Crystal & Symmetry & System & Method & Remark & Result \\
\hline
TaNbWC$_{3}$ (tantalum niobium tungsten carbide) & No. 156 & uniaxial strain ∥ [0001]: -2.25% & GGA-PBEsol & - & volume 11 Å³ per atom \\
ordered Mg$_{0.5}$Zn$_{0.5}$O & No. 26 & uniaxial strain ∥ [100]: +1.6% & rigid-ion Morse (force field) & without LO-TO splitting & highest zone-center phonon frequency 637 cm⁻¹ \\